Relaxed structures from a DFT study of atomic O adsorbed on Mo(110) precovered with 2.3 (EtCp) per nm²

They can include metastable forms and reference structures, such as a clean host or a free molecule. Learned potentials proposed many of the starting structures, and made any amorphous part.

A slab (C28H36Mo100O), relaxed in rev-vdW-DF2 with the first 50 atoms held:
165
Lattice="13.6343 0 0 -4.5448 12.8545 0 0 0 25" pbc="T T F"
Mo 0 0 6
Mo 2.727 0 6
Mo 5.454 0 6
Mo 8.181 0 6
Mo 10.907 0 6
Mo -0.909 2.571 6
Mo 1.818 2.571 6
Mo 4.545 2.571 6
Mo 7.272 2.571 6
Mo 9.998 2.571 6
Mo -1.818 5.142 6
Mo 0.909 5.142 6
Mo 3.636 5.142 6
Mo 6.363 5.142 6
Mo 9.089 5.142 6
Mo -2.727 7.713 6
Mo 0 7.713 6
Mo 2.727 7.713 6
Mo 5.454 7.713 6
Mo 8.181 7.713 6
Mo -3.636 10.284 6
Mo -0.909 10.284 6
Mo 1.818 10.284 6
Mo 4.545 10.284 6
Mo 7.272 10.284 6
Mo 0.909 1.286 8.226
Mo 3.636 1.286 8.226
Mo 6.363 1.286 8.226
Mo 9.089 1.286 8.226
Mo 11.816 1.286 8.226
Mo 0 3.856 8.226
Mo 2.727 3.856 8.226
Mo 5.454 3.856 8.226
Mo 8.181 3.856 8.226
Mo 10.907 3.856 8.226
Mo -0.909 6.427 8.226
Mo 1.818 6.427 8.226
Mo 4.545 6.427 8.226
Mo 7.272 6.427 8.226
Mo 9.999 6.427 8.226
Mo -1.818 8.998 8.226
Mo 0.909 8.998 8.226
Mo 3.636 8.998 8.226
Mo 6.363 8.998 8.226
Mo 9.089 8.998 8.226
Mo -2.727 11.569 8.226
Mo 0 11.569 8.226
Mo 2.727 11.569 8.226
Mo 5.454 11.569 8.226
Mo 8.181 11.569 8.226
Mo 8.193 0.03 10.447
Mo 1.828 2.554 10.408
Mo 10.025 2.584 10.427
Mo 3.632 5.117 10.437
Mo 11.814 5.14 10.448
Mo 0.015 7.719 10.448
Mo 5.472 7.712 10.45
Mo 1.812 10.281 10.438
Mo 9.983 10.273 10.434
Mo 9.098 12.817 10.444
Mo 2.727 0.01 10.472
Mo 10.919 0.008 10.454
Mo 4.564 2.541 10.47
Mo -0.89 2.55 10.474
Mo 7.266 2.59 10.47
Mo 0.89 5.138 10.464
Mo 6.344 5.143 10.459
Mo 9.08 5.129 10.455
Mo -2.704 7.722 10.457
Mo 2.751 7.698 10.464
Mo 8.196 7.701 10.489
Mo -0.926 10.306 10.46
Mo 4.512 10.304 10.459
Mo 7.253 10.277 10.468
Mo 0.932 12.835 10.48
Mo 0.945 8.978 12.524
Mo 3.637 9 12.545
Mo 3.654 1.211 12.595
Mo 9.117 1.283 12.591
Mo 11.835 1.262 12.598
Mo 0.024 3.847 12.568
Mo 10.975 3.84 12.59
Mo 2.761 3.864 12.581
Mo 8.165 3.906 12.555
Mo 7.317 6.46 12.636
Mo 6.309 9.07 12.582
Mo 0 11.5 12.57
Mo 8.229 11.626 12.634
Mo 0.94 1.322 12.67
Mo 6.413 1.3 12.721
Mo 5.424 3.859 12.707
Mo 10.044 6.32 12.654
Mo 1.858 6.372 12.706
Mo 4.569 6.455 12.698
Mo -1.869 8.917 12.658
Mo 9.129 8.957 12.657
Mo 2.707 11.555 12.741
Mo 5.43 11.597 12.699
Mo -0.816 6.441 12.779
Mo -2.727 11.466 12.754
O 7.607 8.146 13.808
C 13.318 0.232 14.529
C 9.266 0.162 14.636
C 2.045 0.371 14.573
C 8.062 1.068 14.633
C 3.845 4.139 14.632
C 2.598 4.987 14.62
C 11.245 5.642 14.593
C 10.609 7.916 14.584
C 9.353 11.677 14.645
C 6.878 0.178 14.738
C 4.985 5.086 14.734
C 3.056 6.394 14.708
C -1.512 7.827 14.664
C 4.191 11.628 14.73
C 0.815 1.186 14.782
C 10.073 6.534 14.785
H 11.177 4.598 14.949
C -1.139 6.404 14.873
C 4.5 6.448 14.919
C -2.819 11.799 14.851
H 3.003 0.772 14.96
H 0.076 10.719 15.042
C 2.747 11.652 14.958
H 12.391 0.46 15.078
H -0.335 3.763 15.102
H 8.111 4.514 15.086
H 5.929 0.532 15.158
H 8.102 1.98 15.236
H 1.746 4.668 15.225
H 5.938 4.79 15.183
H 2.43 7.18 15.151
H -0.935 8.585 15.204
H 10.102 8.705 15.159
H 4.781 10.822 15.183
H 8.821 10.9 15.207
H 10.115 0.449 15.263
H 3.85 3.237 15.252
H -0.432 6.097 15.647
H 6.201 7.585 15.593
H 4.671 8.447 15.645
H 2.312 9.668 15.645
H -2.282 11.218 15.604
H 8.238 6.96 15.797
C 5.135 7.462 15.836
C 9.093 6.275 15.91
C 2.07 10.709 15.926
C 0.789 2.119 15.969
H 12.291 2.602 15.984
H 1.747 2.664 16
C -0.365 3.108 15.996
C 8.605 4.835 16.029
C 0.56 10.878 16.031
H 9.428 4.129 16.224
H 0.282 11.882 16.387
H 0.127 10.145 16.73
H 7.873 4.731 16.845
H 0.761 1.503 16.893
H -0.325 3.753 16.888
H 9.59 6.554 16.863
H 2.514 10.872 16.929
C 4.967 7.085 17.315
H 5.454 6.122 17.532
H 3.903 6.99 17.582
H 5.417 7.848 17.968

A slab (C28H36Mo100O), relaxed in rev-vdW-DF2 with the first 50 atoms held:
165
Lattice="13.6343 0 0 -4.5448 12.8545 0 0 0 25" pbc="T T F"
Mo 0 0 6
Mo 2.727 0 6
Mo 5.454 0 6
Mo 8.181 0 6
Mo 10.907 0 6
Mo -0.909 2.571 6
Mo 1.818 2.571 6
Mo 4.545 2.571 6
Mo 7.272 2.571 6
Mo 9.998 2.571 6
Mo -1.818 5.142 6
Mo 0.909 5.142 6
Mo 3.636 5.142 6
Mo 6.363 5.142 6
Mo 9.089 5.142 6
Mo -2.727 7.713 6
Mo 0 7.713 6
Mo 2.727 7.713 6
Mo 5.454 7.713 6
Mo 8.181 7.713 6
Mo -3.636 10.284 6
Mo -0.909 10.284 6
Mo 1.818 10.284 6
Mo 4.545 10.284 6
Mo 7.272 10.284 6
Mo 0.909 1.286 8.226
Mo 3.636 1.286 8.226
Mo 6.363 1.286 8.226
Mo 9.089 1.286 8.226
Mo 11.816 1.286 8.226
Mo 0 3.856 8.226
Mo 2.727 3.856 8.226
Mo 5.454 3.856 8.226
Mo 8.181 3.856 8.226
Mo 10.907 3.856 8.226
Mo -0.909 6.427 8.226
Mo 1.818 6.427 8.226
Mo 4.545 6.427 8.226
Mo 7.272 6.427 8.226
Mo 9.999 6.427 8.226
Mo -1.818 8.998 8.226
Mo 0.909 8.998 8.226
Mo 3.636 8.998 8.226
Mo 6.363 8.998 8.226
Mo 9.089 8.998 8.226
Mo -2.727 11.569 8.226
Mo 0 11.569 8.226
Mo 2.727 11.569 8.226
Mo 5.454 11.569 8.226
Mo 8.181 11.569 8.226
Mo 2.728 0.004 10.436
Mo 1.782 2.575 10.45
Mo 10.008 2.568 10.412
Mo -1.788 5.142 10.429
Mo 3.628 5.116 10.441
Mo 0.901 5.157 10.445
Mo 5.465 7.721 10.443
Mo 8.184 7.694 10.43
Mo 1.825 10.274 10.407
Mo 9.975 10.271 10.438
Mo 8.195 0.022 10.452
Mo 4.555 2.548 10.455
Mo 7.266 2.59 10.46
Mo 12.703 2.57 10.461
Mo 9.114 5.134 10.458
Mo 6.353 5.151 10.455
Mo -2.715 7.699 10.473
Mo 0.012 7.721 10.479
Mo 2.749 7.717 10.474
Mo -0.912 10.293 10.478
Mo 4.525 10.303 10.475
Mo 7.251 10.283 10.468
Mo -4.534 12.842 10.469
Mo 0.933 12.834 10.472
Mo 6.383 12.848 10.47
Mo 3.659 1.277 12.546
Mo 7.326 6.435 12.54
Mo 3.609 9.001 12.537
Mo 6.349 9.002 12.541
Mo 0.004 11.571 12.524
Mo 0.956 1.309 12.55
Mo 9.053 1.258 12.595
Mo 11.874 1.304 12.59
Mo 2.785 3.861 12.62
Mo 8.155 3.878 12.571
Mo 10.017 6.429 12.58
Mo 0.891 8.915 12.635
Mo 9.111 9.018 12.631
Mo 6.403 1.277 12.718
Mo 5.446 3.837 12.71
Mo 10.852 3.839 12.652
Mo 0.015 3.864 12.725
Mo 1.958 6.344 12.682
Mo -0.9 6.355 12.709
Mo 4.621 6.456 12.712
Mo -1.91 9.048 12.73
Mo 2.692 11.5 12.704
Mo 8.176 11.537 12.718
Mo -2.721 11.606 12.711
Mo 5.457 11.623 12.715
O -0.512 8.09 13.867
C 9.181 0.136 14.633
C 7.929 0.983 14.63
C 12.027 3.04 14.557
C 3.908 4.146 14.638
C 2.7 5.047 14.65
C 11.492 5.338 14.586
C 6.791 0.034 14.729
C 5.086 5.055 14.713
C -0.636 5.186 14.692
C 3.211 6.435 14.737
C 10.259 9.32 14.674
C 8.982 10.127 14.656
C 4.176 11.584 14.735
C 9.4 11.551 14.732
C -0.331 3.742 14.829
C 10.894 3.979 14.782
C -2.265 10.307 14.766
H 11.922 1.994 14.916
C 4.656 6.433 14.922
C 2.736 11.532 14.928
C -2.797 11.648 14.936
H 8.05 4.219 15.029
H 6.036 4.73 15.149
H 11.009 6.162 15.135
H 8.747 12.329 15.147
H 5.831 0.329 15.171
H 2.612 7.245 15.169
H -1.299 10.038 15.203
H 4.806 10.796 15.166
H 10.021 0.461 15.257
H 7.915 1.881 15.253
H 3.883 3.252 15.271
H 1.861 4.758 15.285
H -0.054 5.91 15.271
H 10.292 8.429 15.309
H 8.146 9.78 15.272
H 1.953 0.837 15.55
H 5.086 8.441 15.534
H 0.974 10.474 15.542
H -1.078 12.789 15.52
H 0.392 3.356 15.553
H 6.475 7.356 15.571
H 2.447 9.511 15.574
C 5.395 7.412 15.798
C 2.047 10.516 15.802
C -2.147 12.707 15.79
C 9.96 3.711 15.938
C 8.65 4.485 15.926
H 8.806 5.574 15.885
H 9.75 2.629 15.968
H 8.04 4.255 16.814
H 10.505 3.938 16.878
C 5.152 7.158 17.293
C 2.215 10.82 17.298
C -2.288 12.414 17.291
H 4.083 7.251 17.54
H -1.813 11.456 17.549
H 1.79 11.804 17.549
H 5.476 6.145 17.575
H 3.279 10.831 17.579
H -3.348 12.352 17.581
H 2.73 0.35 17.893
H 5.709 7.879 17.911
H 1.706 10.062 17.912

A slab (C28H36Mo100O), relaxed in rev-vdW-DF2 with the first 50 atoms held:
165
Lattice="13.6343 0 0 -4.5448 12.8545 0 0 0 25" pbc="T T F"
Mo 0 0 6
Mo 2.727 0 6
Mo 5.454 0 6
Mo 8.181 0 6
Mo 10.907 0 6
Mo -0.909 2.571 6
Mo 1.818 2.571 6
Mo 4.545 2.571 6
Mo 7.272 2.571 6
Mo 9.998 2.571 6
Mo -1.818 5.142 6
Mo 0.909 5.142 6
Mo 3.636 5.142 6
Mo 6.363 5.142 6
Mo 9.089 5.142 6
Mo -2.727 7.713 6
Mo 0 7.713 6
Mo 2.727 7.713 6
Mo 5.454 7.713 6
Mo 8.181 7.713 6
Mo -3.636 10.284 6
Mo -0.909 10.284 6
Mo 1.818 10.284 6
Mo 4.545 10.284 6
Mo 7.272 10.284 6
Mo 0.909 1.286 8.226
Mo 3.636 1.286 8.226
Mo 6.363 1.286 8.226
Mo 9.089 1.286 8.226
Mo 11.816 1.286 8.226
Mo 0 3.856 8.226
Mo 2.727 3.856 8.226
Mo 5.454 3.856 8.226
Mo 8.181 3.856 8.226
Mo 10.907 3.856 8.226
Mo -0.909 6.427 8.226
Mo 1.818 6.427 8.226
Mo 4.545 6.427 8.226
Mo 7.272 6.427 8.226
Mo 9.999 6.427 8.226
Mo -1.818 8.998 8.226
Mo 0.909 8.998 8.226
Mo 3.636 8.998 8.226
Mo 6.363 8.998 8.226
Mo 9.089 8.998 8.226
Mo -2.727 11.569 8.226
Mo 0 11.569 8.226
Mo 2.727 11.569 8.226
Mo 5.454 11.569 8.226
Mo 8.181 11.569 8.226
Mo 10.919 0.03 10.449
Mo -0.884 2.583 10.43
Mo 4.554 2.555 10.408
Mo 0.907 5.14 10.447
Mo 6.359 5.117 10.437
Mo 8.2 7.711 10.45
Mo -0.924 10.273 10.435
Mo 4.539 10.28 10.435
Mo -1.809 12.818 10.444
Mo 0.01 0.009 10.458
Mo 5.45 0.011 10.469
Mo 7.291 2.541 10.471
Mo 1.836 2.55 10.474
Mo 9.994 2.589 10.473
Mo 3.616 5.139 10.464
Mo 9.072 5.143 10.46
Mo 11.807 5.13 10.456
Mo -2.711 7.7 10.49
Mo 0.022 7.721 10.457
Mo 2.742 7.72 10.45
Mo 5.478 7.698 10.465
Mo 1.801 10.306 10.458
Mo 7.241 10.303 10.457
Mo 9.981 10.277 10.468
Mo 3.657 12.838 10.474
Mo 3.667 8.983 12.528
Mo 6.367 9 12.541
Mo 6.378 1.21 12.597
Mo 0.926 1.263 12.6
Mo 11.836 1.277 12.605
Mo 0.065 3.838 12.59
Mo 2.748 3.849 12.567
Mo 5.488 3.864 12.581
Mo 10.893 3.904 12.557
Mo 10.045 6.461 12.637
Mo 9.038 9.071 12.582
Mo 2.726 11.505 12.554
Mo -2.674 11.627 12.637
Mo 3.665 1.325 12.669
Mo 9.138 1.296 12.723
Mo 8.151 3.857 12.708
Mo -0.86 6.32 12.655
Mo 4.585 6.373 12.704
Mo 7.297 6.455 12.698
Mo 0.859 8.921 12.659
Mo -1.775 8.958 12.66
Mo 5.434 11.551 12.72
Mo 8.163 11.598 12.694
Mo 1.908 6.44 12.781
Mo 0.003 11.468 12.754
O 10.336 8.147 13.809
C 2.416 0.235 14.531
C 11.963 0.14 14.644
C 4.775 0.384 14.571
C 10.745 1.032 14.639
C 6.57 4.141 14.632
C 5.324 4.989 14.618
C 0.347 5.66 14.604
C -0.289 7.935 14.588
C -1.545 11.683 14.648
C 9.573 0.123 14.736
C 7.711 5.087 14.735
C 5.783 6.396 14.705
C 1.224 7.845 14.668
C 6.907 11.602 14.739
C 3.542 1.194 14.782
C -0.825 6.552 14.788
C 1.596 6.422 14.878
C 7.227 6.45 14.918
C 5.465 11.603 14.939
C -0.082 11.812 14.851
H 5.733 0.79 14.956
H 0.278 4.618 14.961
H 1.486 0.46 15.078
H 2.396 3.775 15.093
H 10.839 4.537 15.089
H 5.156 7.181 15.149
H 8.617 0.447 15.166
H 4.472 4.671 15.223
H 8.663 4.791 15.185
H 1.804 8.607 15.203
H -0.795 8.723 15.166
H 7.51 10.794 15.169
H -2.073 10.905 15.213
H 12.806 0.438 15.275
H 10.771 1.939 15.251
H 6.575 3.239 15.253
H 5.027 9.59 15.542
H 2.308 6.115 15.648
H 8.93 7.573 15.606
H 7.41 8.453 15.629
H 3.651 10.689 15.61
H 0.461 11.234 15.604
H 10.975 6.982 15.799
C 7.86 7.464 15.835
C 4.735 10.619 15.819
C -1.807 6.295 15.913
C 3.512 2.129 15.967
H 1.38 2.615 15.968
H 4.47 2.674 16.002
C 2.359 3.12 15.987
C 11.334 4.856 16.032
H 12.154 4.148 16.226
H 10.602 4.756 16.848
H 3.481 1.515 16.892
H 2.394 3.765 16.879
H -1.309 6.572 16.866
C 7.665 7.104 17.315
C 5.005 10.857 17.312
H 8.134 6.135 17.548
H 6.076 10.747 17.539
H 6.596 7.028 17.569
H 4.702 11.873 17.609
H 4.45 10.138 17.933
H 8.118 7.866 17.968

A slab (C28H36Mo100O), relaxed in rev-vdW-DF2 with the first 50 atoms held:
165
Lattice="13.6343 0 0 -4.5448 12.8545 0 0 0 25" pbc="T T F"
Mo 0 0 6
Mo 2.727 0 6
Mo 5.454 0 6
Mo 8.181 0 6
Mo 10.907 0 6
Mo -0.909 2.571 6
Mo 1.818 2.571 6
Mo 4.545 2.571 6
Mo 7.272 2.571 6
Mo 9.998 2.571 6
Mo -1.818 5.142 6
Mo 0.909 5.142 6
Mo 3.636 5.142 6
Mo 6.363 5.142 6
Mo 9.089 5.142 6
Mo -2.727 7.713 6
Mo 0 7.713 6
Mo 2.727 7.713 6
Mo 5.454 7.713 6
Mo 8.181 7.713 6
Mo -3.636 10.284 6
Mo -0.909 10.284 6
Mo 1.818 10.284 6
Mo 4.545 10.284 6
Mo 7.272 10.284 6
Mo 0.909 1.286 8.226
Mo 3.636 1.286 8.226
Mo 6.363 1.286 8.226
Mo 9.089 1.286 8.226
Mo 11.816 1.286 8.226
Mo 0 3.856 8.226
Mo 2.727 3.856 8.226
Mo 5.454 3.856 8.226
Mo 8.181 3.856 8.226
Mo 10.907 3.856 8.226
Mo -0.909 6.427 8.226
Mo 1.818 6.427 8.226
Mo 4.545 6.427 8.226
Mo 7.272 6.427 8.226
Mo 9.999 6.427 8.226
Mo -1.818 8.998 8.226
Mo 0.909 8.998 8.226
Mo 3.636 8.998 8.226
Mo 6.363 8.998 8.226
Mo 9.089 8.998 8.226
Mo -2.727 11.569 8.226
Mo 0 11.569 8.226
Mo 2.727 11.569 8.226
Mo 5.454 11.569 8.226
Mo 8.181 11.569 8.226
Mo 5.476 0.017 10.441
Mo 4.528 2.574 10.444
Mo 9.995 2.569 10.44
Mo 3.646 5.114 10.427
Mo -1.813 5.168 10.436
Mo 0.019 7.717 10.427
Mo 5.46 7.704 10.413
Mo -0.914 10.271 10.443
Mo -4.535 12.851 10.407
Mo 1.813 2.557 10.477
Mo 7.255 2.603 10.452
Mo 12.713 2.572 10.48
Mo 0.927 5.135 10.467
Mo 9.107 5.132 10.476
Mo 6.36 5.161 10.464
Mo -2.735 7.733 10.466
Mo 2.743 7.692 10.458
Mo 8.194 7.694 10.47
Mo 1.806 10.289 10.454
Mo 4.526 10.282 10.461
Mo 7.256 10.262 10.452
Mo 9.974 10.296 10.475
Mo -1.815 12.832 10.475
Mo 6.389 12.838 10.472
Mo 3.66 12.851 10.453
Mo 9.11 1.26 12.542
Mo 11.814 1.281 12.529
Mo 0.922 8.945 12.538
Mo -1.827 9.011 12.54
Mo -2.74 11.593 12.537
Mo 6.373 1.227 12.614
Mo 0.978 1.328 12.634
Mo 8.175 3.8 12.567
Mo -0.916 6.406 12.618
Mo 1.824 6.409 12.577
Mo 7.276 6.368 12.589
Mo 3.607 9.016 12.57
Mo 6.376 9.04 12.595
Mo 3.758 1.181 12.682
Mo 5.448 3.842 12.727
Mo 10.876 3.839 12.732
Mo -0.081 3.925 12.733
Mo 2.793 3.871 12.703
Mo 10.031 6.442 12.72
Mo 4.542 6.483 12.651
Mo 9.041 8.977 12.715
Mo -0.002 11.487 12.711
Mo 5.475 11.532 12.721
Mo 2.743 11.584 12.71
Mo 8.233 11.624 12.705
O 1.292 2.926 13.864
C 6.483 0.074 14.634
C 5.231 0.913 14.648
C 3.326 5.387 14.576
C 5.674 5.632 14.561
C 7.478 9.291 14.633
C 6.261 10.189 14.632
C 3.963 4.014 14.688
C -0.79 5.248 14.664
C 10.456 5.316 14.741
C -1.974 6.182 14.651
C 8.651 10.194 14.732
C 1.475 11.516 14.712
C 6.777 11.578 14.733
C -0.452 12.822 14.736
C -1.349 3.872 14.752
C 5.425 4.198 14.831
C 4.416 6.396 14.778
H 6.628 6.073 14.922
C 0.033 11.461 14.919
C 8.219 11.569 14.928
H 8.18 2.914 14.974
C 10.842 3.927 14.956
H 3.252 9.003 15.025
H 2.39 5.574 15.124
H 2.098 10.73 15.15
H 3.13 0.262 15.168
H -0.777 3.059 15.21
H 9.51 5.688 15.154
H 9.603 9.863 15.163
H 6.179 12.385 15.174
H 7.318 0.395 15.267
H 5.224 1.8 15.284
H 3.468 3.227 15.267
H 0.065 5.515 15.294
H -1.922 7.092 15.259
H 7.452 8.39 15.256
H 5.41 9.902 15.256
H -1.713 10.376 15.534
H 13.155 0.723 15.569
H 10.417 1.945 15.642
H 6.017 3.64 15.559
H -0.219 9.44 15.577
H -3.608 12.531 15.558
C -0.641 10.437 15.799
C 8.949 12.553 15.805
C 10.147 2.984 15.91
C 4.36 7.365 15.935
H 2.22 7.839 15.876
C 3.197 8.347 15.921
C 8.634 3.126 15.969
H 5.312 7.92 15.967
H 8.328 4.138 16.277
H 8.194 2.411 16.683
H 3.209 8.998 16.81
H 10.56 3.161 16.924
H 4.322 6.776 16.875
C -0.487 10.759 17.292
C 8.749 12.264 17.3
H -0.937 11.734 17.533
H 0.576 10.799 17.577
H 9.118 11.259 17.557
H 7.683 12.311 17.57
H 0.202 0.141 17.918
H -0.978 9.994 17.913

A slab (C28H36Mo100), relaxed in rev-vdW-DF2 with the first 50 atoms held:
164
Lattice="13.6343 0 0 -4.5448 12.8545 0 0 0 25" pbc="T T F"
Mo 0 0 6
Mo 2.727 0 6
Mo 5.454 0 6
Mo 8.181 0 6
Mo 10.907 0 6
Mo -0.909 2.571 6
Mo 1.818 2.571 6
Mo 4.545 2.571 6
Mo 7.272 2.571 6
Mo 9.998 2.571 6
Mo -1.818 5.142 6
Mo 0.909 5.142 6
Mo 3.636 5.142 6
Mo 6.363 5.142 6
Mo 9.089 5.142 6
Mo -2.727 7.713 6
Mo 0 7.713 6
Mo 2.727 7.713 6
Mo 5.454 7.713 6
Mo 8.181 7.713 6
Mo -3.636 10.284 6
Mo -0.909 10.284 6
Mo 1.818 10.284 6
Mo 4.545 10.284 6
Mo 7.272 10.284 6
Mo 0.909 1.286 8.226
Mo 3.636 1.286 8.226
Mo 6.363 1.286 8.226
Mo 9.089 1.286 8.226
Mo 11.816 1.286 8.226
Mo 0 3.856 8.226
Mo 2.727 3.856 8.226
Mo 5.454 3.856 8.226
Mo 8.181 3.856 8.226
Mo 10.907 3.856 8.226
Mo -0.909 6.427 8.226
Mo 1.818 6.427 8.226
Mo 4.545 6.427 8.226
Mo 7.272 6.427 8.226
Mo 9.999 6.427 8.226
Mo -1.818 8.998 8.226
Mo 0.909 8.998 8.226
Mo 3.636 8.998 8.226
Mo 6.363 8.998 8.226
Mo 9.089 8.998 8.226
Mo -2.727 11.569 8.226
Mo 0 11.569 8.226
Mo 2.727 11.569 8.226
Mo 5.454 11.569 8.226
Mo 8.181 11.569 8.226
Mo 8.197 0.027 10.446
Mo 1.824 2.556 10.409
Mo 10.023 2.583 10.429
Mo 3.629 5.117 10.445
Mo 9.087 5.121 10.439
Mo -2.696 7.716 10.443
Mo 0.017 7.72 10.448
Mo 5.466 7.719 10.429
Mo 1.813 10.279 10.437
Mo 9.97 10.271 10.447
Mo 9.095 12.823 10.445
Mo 2.724 0.01 10.465
Mo 10.922 0.009 10.457
Mo 4.565 2.546 10.47
Mo -0.894 2.557 10.478
Mo 7.264 2.587 10.47
Mo 0.885 5.142 10.466
Mo 11.804 5.148 10.461
Mo 6.346 5.157 10.47
Mo 2.75 7.698 10.469
Mo 8.196 7.706 10.474
Mo -0.93 10.31 10.461
Mo 4.528 10.3 10.479
Mo 7.245 10.283 10.454
Mo 0.932 12.835 10.479
Mo 8.164 3.894 12.547
Mo 0.946 8.981 12.529
Mo 3.648 8.996 12.541
Mo 3.652 1.215 12.589
Mo 9.112 1.275 12.594
Mo 11.832 1.264 12.595
Mo 0.01 3.857 12.572
Mo 2.75 3.869 12.585
Mo 10.96 3.865 12.591
Mo 7.274 6.438 12.57
Mo -1.849 8.926 12.636
Mo 6.388 9.012 12.56
Mo 9.107 8.983 12.593
Mo 0 11.508 12.57
Mo 0.932 1.328 12.67
Mo 6.41 1.296 12.722
Mo 5.399 3.839 12.723
Mo 1.852 6.377 12.705
Mo 9.956 6.391 12.673
Mo 4.578 6.467 12.716
Mo -2.71 11.503 12.749
Mo 2.705 11.548 12.74
Mo 5.437 11.597 12.71
Mo 8.212 11.604 12.654
Mo -0.844 6.455 12.784
C 13.304 0.228 14.533
C 10.516 7.913 14.536
C 9.265 0.139 14.637
C 2.032 0.372 14.577
C 8.065 1.05 14.638
C 3.836 4.141 14.634
C 2.588 4.993 14.622
C 11.171 5.65 14.607
C -1.596 7.843 14.65
C 6.878 0.164 14.735
C 4.978 5.088 14.743
C 3.05 6.398 14.724
C 4.188 11.606 14.727
C 9.344 11.675 14.65
C 0.8 1.187 14.781
C 9.995 6.535 14.79
C -1.221 6.424 14.876
C 4.49 6.448 14.932
C -2.827 11.801 14.851
H 2.991 0.777 14.959
H 11.109 4.606 14.961
H 0.069 10.705 15.037
C 2.741 11.634 14.952
H 12.381 0.455 15.088
H -0.351 3.772 15.097
H 8.11 4.455 15.113
H 9.981 8.718 15.067
H 5.929 0.52 15.155
H 8.108 1.958 15.249
H 1.735 4.674 15.227
H 5.929 4.788 15.193
H 2.421 7.185 15.159
H -1.041 8.604 15.209
H 4.774 10.801 15.185
H 8.816 10.905 15.225
H 10.116 0.425 15.265
H 3.836 3.242 15.259
H 6.195 7.613 15.533
H 4.658 8.458 15.624
H 2.303 9.652 15.641
H -2.286 11.22 15.602
H -0.511 6.128 15.653
H 8.106 6.937 15.7
C 5.138 7.482 15.818
C 8.985 6.293 15.887
C 2.063 10.694 15.921
C 0.77 2.122 15.966
H 12.271 2.607 15.971
H 1.728 2.667 16
C -0.384 3.113 15.989
C 0.552 10.863 16.027
C 8.546 4.843 16.057
H 9.389 4.187 16.325
H 0.275 11.867 16.383
H 0.12 10.13 16.724
H 7.785 4.749 16.846
H 9.422 6.641 16.846
H 0.739 1.508 16.891
H -0.347 3.756 16.883
H 2.507 10.857 16.925
C 5.027 7.131 17.308
H 5.533 6.178 17.527
H 3.973 7.027 17.61
H 5.487 7.912 17.933
